Within r²SCAN, Ba$_{K}$ in Rb$_4$K$_2$Fe$_2$O$_5$ (No. 8) (1 in 4) (remark: doubtful: the moment doesn't fit the electron count, so bands are partly filled on this k-mesh) is found to have a total magnetization of the cell of 0.560 μB and a largest on-site spin moment of 3.416 μB.

Te$_{Cl}$ in GdBi$_2$O$_4$Cl (No. 123) (1 in 4) was studied in GGA-PBEsol (remark: doubtful), where its total magnetization of the cell equals 27.45 μB and its largest on-site spin moment equals 6.814 μB.

Within r²SCAN+rVV10, Ga$_{Ge}$ in BaB$_2$GeO$_6$ (No. 148) (1 in 7) is found to have a total magnetization of the cell of 1 μB and a largest on-site spin moment of 0.065 μB.

A neutral Cd vacancy (site 1 of 2) in Cd2Zn4SeTe5 (P3m1) (36-atom cell) was studied in GGA-PBEsol (remark: doubtful: the moment doesn't fit the electron count, so bands are partly filled on this k-mesh), where its total magnetization of the cell equals 0.576 μB and its largest on-site spin moment equals 0.066 μB.

Bi substituting for Zn (site 3 of 5) in Cd3Zn5S5Se3 (Pm) (1 in 10) was studied in r²SCAN, where its total magnetization of the cell equals 1 μB and its largest on-site spin moment equals 0.310 μB.

Si$_{Sb}$ in Rb$_3$Na$_2$AuSb$_2$ (No. 166) (1 in 8) was studied in HSE, where its total magnetization of the cell equals 1 μB and its largest on-site spin moment equals 0.166 μB.

Within DD-r²SCANH, a neutral P vacancy (next to 1 Al, 2 Ga and 1 In) in InGaAlP3 (P21) (24-atom cell) (remark: doubtful) is found to have a total magnetization of the cell of 0.500 μB and a largest on-site spin moment of 0.087 μB.

Within r²SCAN, a neutral S-on-N antisite (site 2 of 3) in VS2N3Br2 (P-1) (32-atom cell) is found to have a total magnetization of the cell of 1 μB.